DFT results

When ordered ZnSn0.5Ge0.5N2 (Pc, #7) is calculated with TM (remark: doubtful: it includes the strain energy of another functional's geometry), the energy of mixing from ZnGeN2 and ZnSnN2 in the Pna21 structure is 4.518 meV/atom.